First-principles data

At the r2SCAN+SOC level, Pt2Si (I4/mmm, #139) shows a density of states within about 0.4 eV of the Fermi energy of 0.280 states/eV per atom.

According to GGA-PBEsol, neutral Pd_Hf in HfPdNiAl (P-3m1, #164) (32-atom cell) has a density of states within about 0.4 eV of the Fermi energy of 0.553 states/eV per atom.

At the SG4 level, Li_Mg in Mg3Y3Cu2Ga (P-62m, #189) (1 in 9) shows a density of states within about 0.4 eV of the Fermi energy of 0.724 states/eV per atom.

At the HSE12s level, Ga_Al (next to 8 Al and 4 Ti) in TiTaAl4 (I-4m2, #119) (1 in 16) shows a density of states within about 0.4 eV of the Fermi energy of 0.390 states/eV per atom.

At the r²SCAN level, neutral V_Al (12-fold site) in TaNbCo3Al3 (P4mm, #99) (32-atom cell) shows a density of states within about 0.4 eV of the Fermi energy of 0.650 states/eV per atom, a DOS spin polarization near E_F of -4.14 %, a cell spin magnetic moment of 13.7 Bohr magnetons and a largest local spin magnetic moment μ_spin of 1.528 Bohr magnetons.

According to GGA-PBEsol, a neutral Pd-on-Ti antisite (site 3 of 3) in Ti5Pd3 (P4/mmm) (32-atom cell) has a density of states within about 0.4 eV of the Fermi energy of 1.051 states/eV per atom.

According to r²SCAN, Pd_Mo in Cr3Si-type Mo3Pt (4.17% Pd) (remark: doubtful) has a density of states within about 0.4 eV of the Fermi energy of 0.905 states/eV per atom.

At the BEEF-vdW level, MoRh2 (Pnma) shows a density of states within about 0.4 eV of the Fermi energy of 0.717 states/eV per atom.

At the r²SCAN level, Se substituting for N in Hf6N2O (P-31m) (1 in 6) shows a density of states within about 0.4 eV of the Fermi energy of 0.556 states/eV per atom.

At the optB88-vdW level, Cu_Sc in ScTe (P63/mmc, #194) (1 in 16) shows a density of states within about 0.4 eV of the Fermi energy of 0.656 states/eV per atom.

According to r²SCAN, ZrNi4Ag (F-43m, #216) has a density of states within about 0.4 eV of the Fermi energy of 0.694 states/eV per atom.

According to GAM, Ir2Co3Ag (Pmm2, #25) has a density of states within about 0.4 eV of the Fermi energy of 1.194 states/eV per atom, a DOS spin polarization near E_F of -45.22 % and a largest local spin magnetic moment μ_spin of 1.921 Bohr magnetons.

According to PBEsol+SOC, TaPd9Sb2 (P4/mmm, #123) has a density of states within about 0.4 eV of the Fermi energy of 0.535 states/eV per atom.

According to AM05, Pd_Cu in BaCu2Al3 (P6/mmm, #191) (1 in 12) has a density of states within about 0.4 eV of the Fermi energy of 0.385 states/eV per atom.

At the LDA level, Hf_Co in γ′-TaCo3 (1 in 24) shows a density of states within about 0.4 eV of the Fermi energy of 1.073 states/eV per atom.

According to LDA, Br_C in perovskite Ti3AlC (25% Br) has a density of states within about 0.4 eV of the Fermi energy of 0.840 states/eV per atom.